[rev-vdW-DF2//r2SCAN+rVV10] bromine-passivated silicon (001) surface with 2×1 periodicity, reaction H2(g) + Br* → H* + HBr(g) (exchange with a surface group; the two bonds swap partners) at a surface Si atom, in-plane supercell area 2.36 nm² (remark: not checked against measurements): activation barrier (from the adsorbed state) = 1.95 eV, transition-state energy (relative to the separated reactants) = 1.92 eV, reverse barrier (from the adsorbed products) = 1.32 eV
[ωB97M-V//r2SCAN+rVV10] H-terminated Si0.5Ge0.5(100)-(2×1) surface with one H per dimer atom, etch step (*Si)2(*SiH)GeF + HF(g) → (*Si)2GeF2 + *SiH2 (HF breaking the Ge-Si dimer bond), Ge site, starting bonds (Å): F 1.76, Si 2.40, Si 2.41, Si 2.45, cell 1.22 nm² (remark: r2SCAN+rVV10 missed its lab check on barriers; one random arrangement of the alloy): activation barrier (from the adsorbed state) = 1.74 eV, transition-state energy (relative to the separated reactants) = 1.28 eV, reverse barrier = 2.08 eV
[HSE06-D3(BJ)//r2SCAN+rVV10] beta-Si3N4 (0001) surface, 6.0 NH2/nm² + 6.0 NH/nm², reaction N-SiH(NMe2)2* + N2H4 → N-SiH(NMe2)(NHNH2)* + HNMe2 (co-reactant's ligand exchange; following N-H* + SiH(NMe2)3 → N-SiH(NMe2)2* + HNMe2; the grafted Si is bonded to one NH of the surface), in-plane supercell area 1.50 nm² (remark: r2SCAN+rVV10 missed its lab check on barriers; a higher saddle may lie on the way): activation barrier (from the adsorbed state) = 1.63 eV, transition-state energy (relative to the separated reactants) = 1.14 eV, reverse barrier (from the adsorbed products) = 1.35 eV, overall barrier (largest rise from any state to a later one, desorption included) = 1.63 eV
[optB88-vdW//r2SCAN+rVV10] alpha-cristobalite SiO2(101) with 4.9 surface OCH3 sites/nm², reaction OMe* + SiMe3(NMe2) → NMe2* + SiMe3(OMe) (SiMe3(NMe2) = (dimethylamino)trimethylsilane), in-plane cell area 1.63 nm² (remark: r2SCAN+rVV10 missed its lab check on barriers; a lower, reacted state exists): activation barrier (from the adsorbed state) = 1.83 eV
[rev-vdW-DF2//r2SCAN+rVV10] clean TiN(100) surface, reaction Mo(NMe2)4 → C8H23MoN4* + H* (by C-H scission, on the surface's metal atoms; Mo(NMe2)4 = tetrakis(dimethylamido)molybdenum) at a full inhibitor layer of aniline (bound by aniline → C6H6N* + ½ H2; 4.5 per nm²), in-plane cell area 1.78 nm² (remark: not checked against measurements; from a constrained structure, not a true saddle; its electronic state is in doubt; the inhibitors move aside, over an unknown barrier): activation barrier (from the adsorbed state) = 4.50 eV
[optB88-vdW//r2SCAN+rVV10] amorphous HfO2 with 6.7 OH per nm², reaction CH3O3S* + H* → MeSO3H at a full inhibitor layer of methanesulfonic acid (bound by MeSO3H + OH* → CH3SO3* + H2O; 4.2 per nm²), 1.19 nm² cell (remark: r2SCAN+rVV10 missed its lab check on layers' densities and losses; a higher saddle may lie on the way; one patch of a glass that a learned potential made): activation barrier = 1.13 eV
[rev-vdW-DF2//r2SCAN+rVV10] strained Si0.25Ge0.75(001)-(2×1):H, lattice-matched in plane to Si (strain −3.0%), reaction H* + H* → H2(g) (recombinative desorption) at the two atoms of one dimer (Si-H and Si-H), in-plane supercell area 2.36 nm² (remark: r2SCAN+rVV10 missed its lab check on barriers; one random arrangement of the alloy): activation barrier = 2.45 eV, reverse barrier (from the adsorbed products) = 0.68 eV
[rev-vdW-DF2//r2SCAN+rVV10] hydroxylated α-Al2O3(0001) with 15.3 bridging OH/nm², reaction O-H* + AlMe3 → O-AlMe2* + CH4 (first ligand exchange), in-plane supercell area 1.37 nm² (remark: r2SCAN+rVV10 missed its lab check on barriers): activation barrier (from the adsorbed state) = 0.83 eV, transition-state energy (relative to the separated reactants) = -0.66 eV, reverse barrier (from the adsorbed products) = 1.89 eV
[rev-vdW-DF2 on r2SCAN+rVV10 geometries] a-LaAlO3, reaction La-O + NH3 → La-NH2 + H-O of one molecule with one La-O bond, at one 2.37 Å bond picked for a low product, with the attacked La bonded to 6 O, and the leaving O to 4 La at angles of 96°, 115° and 138° to the bond (remark: barely checked against measurements; a learned potential made the glass; other bonds change too; probably about 0.2 eV too low, to judge by coupled cluster on molecules; the search is unsure in glasses with a metal; includes the molecule's move from another atom, where it may react more easily; the attacked bond doesn't fully break): activation barrier (from the molecule's lowest state beside the bond) = 1.80 eV
[rev-vdW-DF2//r2SCAN+rVV10] clean Si0.75Ge0.25(001)-(2×1), reaction SiH3CH3(g) → SiH2CH3* + H* (dissociative adsorption) at the two atoms of one dimer (bare Si and bare Si), in-plane supercell area 2.41 nm² (remark: r2SCAN+rVV10 missed its lab check on barriers; one random arrangement of the alloy): activation barrier (from the adsorbed state) = 0.47 eV, transition-state energy (relative to the separated reactants) = -0.14 eV, reverse barrier = 1.92 eV, overall barrier (largest rise from any state to a later one) = 0.47 eV
[optB88-vdW//r2SCAN+rVV10] clean (110) facet of W, reaction phenol → C6H5O* + H* (by C-H scission), in-plane cell area 1.13 nm² (remark: r2SCAN+rVV10 missed its lab check on barriers): activation barrier (from the adsorbed state) = 0.91 eV, transition-state energy (relative to the separated reactants) = -1.48 eV
[rev-vdW-DF2//r2SCAN+rVV10] bare GaN(000-1)-2×2 surface with Ga adatoms, reaction GaCl3(g) → GaCl2* + Cl* (dissociative adsorption; GaCl2 goes to the N rest atom and Cl to the Ga adatom) at an adatom and the nearest rest atom (bare Ga and bare N), in-plane supercell area 1.05 nm² (remark: r2SCAN+rVV10 missed its lab check on barriers): activation barrier (from the adsorbed state) = 0.42 eV, transition-state energy (relative to the separated reactants) = -3.49 eV, reverse barrier = 0.46 eV
[RPBE//r2SCAN+rVV10] H-covered Ge(111), reaction H* + H* → H2(g) (recombinative desorption) at two neighbouring top atoms (Ge-H and Ge-H), 1.25 nm² cell (remark: r2SCAN+rVV10 missed its lab check on barriers): activation barrier = 1.52 eV, reverse barrier (from the adsorbed products) = 0.18 eV
[r2SCAN+rVV10] a-Ta2O5 with a surface OH coverage of 4.7 per nm², reaction HfCp(OMe)3 → Hf(C5H5)(OMe)2* + OMe* (HfCp(OMe)3 = (cyclopentadienyl)trimethoxohafnium), in-plane cell area 1.27 nm² (remark: this method missed its lab check on barriers; crowded by its periodic images; includes a rearrangement of the surface; one patch of a glass that a learned potential made; the saddle may be that of another motion; the slab has a lower form): activation barrier (from the adsorbed state) = 0.73 eV
[r2SCAN on r2SCAN+rVV10 geometries] a-SiC:H with 42 at.% H (modeled as Si40C44H60), reaction Si-C + H2O → Si-OH + H-C of one molecule with one Si-C bond, for the bond with the lowest-energy transition state found (remark: barely checked against measurements; the glass is a bond-switching model; probably about 0.2 eV too low, to judge by coupled cluster on molecules): activation barrier (from the molecule's lowest state beside the bond) = 0.99 eV
[rev-vdW-DF2//r2SCAN+rVV10] AlN(0001)-2×2, N adatom structure, H-covered, reaction NH2(g) + H* → NH3(g) (abstraction by a radical) at a surface N adatom, in-plane supercell area 1.00 nm² (remark: r2SCAN+rVV10 missed its lab check on barriers; no saddle was found; the barrier may be largely the molecule's release from another site; the surface has already gained unpaired spins): activation barrier (from the adsorbed state) = 2.17 eV